Calculated properties

compound & symmetry & case & theory & result \\
\hline
Hf2S3Te & C2/m, #12 & +2% uniaxial strain along [010] & r2SCAN+D3(BJ) & distance from hafnium to the furthest atom in its first coordination sphere 2.564 Å; average transverse strain -0.404 % \\
Ta4MoIr3 & I4/mmm & - & PET-OMat-S (machine-learned potential) & frequency of the lowest Γ-point optical mode (negative values denote imaginary frequencies) -86.21 cm^-1 \\